Ir$_3$RhAl$_6$ in P3m1, No. 156, Vac$_{\mathrm{Al}}^{×}$ center (site 3 of 6), 30-site supercell, all Δμ = 0 relative to the elemental phases
functional: PET-OMat-S (machine-learned potential)
formation energy: 3.29 eV

Sc$_3$Ti$_3$Zn$_7$ in R3m, No. 160
functional: DFT (r2SCAN)
remark: doubtful
volume: 16.7 Å³ per atom

K2TiRuO6 in Fm-3m, neutral Ru-on-Ti antisite, 40-atom cell, from the pure elements
functional: PET-MAD-S 1.6 (machine-learned potential)
formation energy: 6.97 eV

Ca$_2$Pt$_2$SiGe in P2$_1$, No. 4
functional: BEEF-vdW
formation energy: -0.87 eV per atom

ZrSn$_3$Se$_8$ in P$\bar{1}$, No. 2, Cl$_{\mathrm{Se}}$ center (site 1 of 4), sublattice concentration 1/16
functional: MS-PBEl
remark: doubtful: it includes the strain energy of another functional's geometry
substitution energy: -1.09 eV

NbNiCuAl in F$\bar{4}$3m, No. 216, (110) surface, film thickness 10.6 Å
functional: MGGAC
calculated band gap: 0.00 eV

AlSiTe in R$\bar{3}$m, No. 166, nanosheet, 2L
functional: LDA+SOC
ionization energy: 4.78 eV

Heusler NbRu$_2$Al, Sb$_{\mathrm{Ru}}$ center, 25% Sb doping
functional: DFT (r2SCAN)
density of states within about 0.4 eV of the Fermi level: 0.417 states/eV per atom

BeSnSb2 in I-42d
functional: hybrid DFT (HSE06)
calculated band gap: 0.59 eV

Li$_4$OsH$_6$ in R$\bar{3}$c, No. 167
functional: DSH
calculated widest gap near the Fermi level: 5.374 eV
calculated gap between filled and empty levels: 5.374 eV

NbPd$_8$, (100)-oriented film, t$_{film}$ ≈ 8 Å, surface ∥ parent {110}_cubic, outermost Pd → Ni
functional: hybrid DFT (HSE06)
remark: doubtful
work function: 4.28 eV

Pd$_3$Au$_2$In$_2$ in R$\bar{3}$m, No. 166, Vac$_{\mathrm{In}}^{×}$ center, 28-site supercell, all Δμ = 0 relative to the elemental phases
functional: hybrid DFT (HSE06)
remark: doubtful: it includes the strain energy of another functional's geometry
formation energy: 2.26 eV